DFT results

At the MACE-MPA-0 (machine-learned potential) level, FePb₂ (space group P4₂/mnm, No. 136) (remark: not the ground state) shows a bulk modulus K of 56 GPa.
At the PET-OMAD-S (machine-learned potential) level, IrTi₂Zn₅ (space group I4/mmm, No. 139) shows a bulk modulus K of 136 GPa.
At the HSE06 level, Mg2SnSiAs4 (space group I-4) shows a bulk modulus K of 59 GPa.
At the PET-OMAD-S (machine-learned potential) level, CaHgO₂ (space group P6₃/mmc, No. 194) shows a bulk modulus K of 74 GPa.